| crystal | symmetry | theory | result | expt. |
|---|---|---|---|---|
| L12 LaSn3 | Pm-3m | DFT (r2SCAN) | density 7.43 g/cm³; energy above competing phases 3 meV/atom; cohesive energy 3.99 eV/atom; states at Fermi level 0.71 per eV per atom | - |
| Be2ZnTe3 | P63/mmc | r2SCAN+rVV10 | density 4.76 g/cm³; energy above competing phases 231 meV/atom; cohesive energy 3.08 eV/atom | - |
| TiO2 | P21/c | DFT (r2SCAN) | density 4.30 g/cm³; energy above competing phases 13 meV/atom; cohesive energy 6.77 eV/atom | TiO2 (phase not stated): cohesive energy 1916 kJ/mol (atomization enthalpy from thermochemical formation enthalpies); TiO2 (rutile, P42/mnm): density 4.17 g/cm³ |
| ScLaSr3N4 | P21/c | DFT (r2SCAN) | density 4.71 g/cm³; energy above competing phases 163 meV/atom; cohesive energy 4.65 eV/atom | - |
| AlZn2Ni | Cmcm | DFT (r2SCAN) | density 6.86 g/cm³; energy above competing phases 52 meV/atom; cohesive energy 3.10 eV/atom; states at Fermi level 0.30 per eV per atom | - |
| Mg3GeO5 | P4/nmm | DFT (r2SCAN) | density 3.76 g/cm³; energy above competing phases 102 meV/atom; cohesive energy 5.14 eV/atom | - |
| Au3MoP2 | P21/m | r2SCAN+rVV10 | density 11.99 g/cm³; energy above competing phases 46 meV/atom; cohesive energy 4.33 eV/atom; states at Fermi level 0.20 per eV per atom | - |
| WB6 | P-1 | DFT (r2SCAN) | density 7.05 g/cm³; energy above competing phases 80 meV/atom; cohesive energy 6.54 eV/atom; states at Fermi level 0.07 per eV per atom | - |